Calculated properties

crystal; symmetry; system; functional; mean electron effective mass [electron masses]
B3 Ga1 P4; Amm2, No. 38; Ima2 order; PW91; 0.37
tetragonal barium dioxide; -; -1% uniaxial strain along [100]; GGA-PBEsol; 0.56